Calculated properties

At the HSE03 level, the (11-20) surface of LiScS<sub>2</sub> (space group No. 187) (t<sub>film</sub> = 17.4 Å) shows an ionisation energy of 5.46 eV. At the DFT-LDA level, a two-dimensional structure of HfSSe (space group No. 10) (1-layer slab) shows an ionisation energy of 5.91 eV. At the r²SCAN+rVV10 level, a two-dimensional structure of ZrSn<sub>3</sub>S<sub>8</sub> (space group No. 10) (1-layer slab) shows an ionisation energy of 6.96 eV. According to HSE06@PBE, the (010) surface of In<sub>2</sub>Ga<sub>3</sub>P<sub>5</sub> (space group No. 8) (t<sub>film</sub> = 6.0 Å) has an ionisation energy of 5.75 eV. At the HSE06 hybrid DFT level, the (11-20) surface of Al<sub>2</sub>NP (space group No. 156) (t<sub>film</sub> = 10.5 Å) shows an ionisation energy of 5.44 eV. At the DFT (PBEsol) level, the (11-20) surface of KHgAs (space group No. 194) (t<sub>film</sub> = 9.0 Å) shows an ionisation energy of 3.89 eV. According to DFT (PBEsol), a sheet of Sn2ZrPtS8 has an ionisation energy of 6.45 eV. According to HSE06@PBE, the (010) surface of In<sub>2</sub>Al<sub>2</sub>BAs<sub>5</sub> (space group No. 8) (t<sub>film</sub> = 6.0 Å) has an ionisation energy of 5.43 eV. According to DFT (PBEsol), a sheet of SnGe5S3Se3 (remark: doubtful) has an ionisation energy of 4.48 eV. According to DFT (PBEsol), the (11-20) surface of GaAl<sub>4</sub>Sb<sub>5</sub> (space group No. 160) (t<sub>film</sub> = 8.7 Å) has an ionisation energy of 4.82 eV. According to HSE06@PBE, the (110) surface of SnSeS (space group Imma) (13.3 Å film) has an ionisation energy of 6.36 eV. According to HSE06@PBE, the (010) surface of Be<sub>3</sub>Zn<sub>3</sub>S<sub>4</sub>Se<sub>2</sub> (space group No. 8) (t<sub>film</sub> = 11.2 Å) has an ionisation energy of 6.82 eV.